Computed values

## C₃N₃Nb₂W₄ (P3m1, No. 156)
DFT-HSE06 results
electronic DOS in a window of about ±0.4 eV centered on the Fermi energy: 0.169 states/eV per atom
VRH shear modulus G: 254.2 GPa
isotropic Young's modulus in the Voigt–Reuss–Hill (VRH) scheme: 625.1 GPa
elastic tensor component C11: 707.1 GPa
elastic tensor component C12: 229.1 GPa
elastic tensor component C13: 178.3 GPa

## Al₂CrCu₃ (Cmmm, No. 65)
SevenNet-0 (machine-learned potential) results
frequency of the lowest Γ-point optical mode (negative values denote imaginary frequencies): 113.1 cm^-1

## Sc₄SeTe₂ (R-3m, No. 166)
DFT-r2SCAN results
mean atomic volume: 25 Å³ per atom

## GeO₈Si₂Ti (Pm, No. 6)
evGW0@PBEsol results
calculated minimum direct band gap: 4.075 eV

## La₂Ni₂O₅ (C2/c, No. 15), at a pressure of 6 GPa
DFT-PBEsol results
remark: doubtful
mean atomic volume: 12 Å³ per atom

## Ti2SnPtS8 (P3m1)
GLLB-SC results
effective mass of electrons: 0.97 m₀

## W5Co (Cmmm)
DFT-HSE06 results
electronic DOS in a window of about ±0.2 eV centered on the Fermi energy: 0.379 states/eV per atom
spin polarization near the Fermi level: 18.92 %
largest on-site spin moment: 2.075 μ_B

## AlGa₃NSb₃ (R3m, No. 160)
DFT-HSE06 results
electronic DOS in a window of about ±0.2 eV centered on the Fermi energy: 0.118 states/eV per atom